Calculated properties

The initial uptake of (cyclopentadienyl)tris(dimethylamido)hafnium with no inhibitor on bare W(110) versus amorphous SiO2 with 4.1 OH per nm² (precursor at 10 Pa) was studied in transition-state theory on rev-vdW-DF2//r2SCAN+rVV10 (no better than guessing on published processes) (remark: this method missed its lab check on sticking probabilities; first steps on ideal surfaces, not a film's selectivity; one patch of a glass that a learned potential made; the slab has a lower form; this approach missed its lab check on selectivity; uptake on W(110) may be too high), where its base-10 logarithm of the uptake rate on W(110) relative to SiO₂ at 150 °C equals 0.0, its base-10 logarithm of the uptake rate on W(110) relative to SiO₂ at 250 °C equals 0.0 and its base-10 logarithm of the uptake rate on W(110) relative to SiO₂ at 350 °C equals 0.0.